Crystal & System & Functional & Remark & Electronic energy of the reactant complex relative to the separated reactants [kJ/mol] & Electronic energy of the first transition state relative to the separated reactants (Si-F forms) [kJ/mol] & Electronic energy of the first intermediate relative to the separated reactants (adduct) [kJ/mol] & Electronic energy of the second transition state relative to the separated reactants (Si-O forms) [kJ/mol] & Electronic energy of the second intermediate relative to the separated reactants (adduct) [kJ/mol] & Electronic energy of the third transition state relative to the separated reactants (2 H transfers) [kJ/mol] \\
\hline
cleavage of the Si-N bond in SiF3-NHSi(OH)3 (a Si3N4 model cluster) by aqueous F⁻ & plus 3 explicit H2O, etchant conc. 1 M, proceeding associatively & ωB97M-V/SMD//B3LYP-D4 & this method missed its lab check & -62.6 & -56.6 & -120.9 & -87.0 & -93.2 & -72.8 \\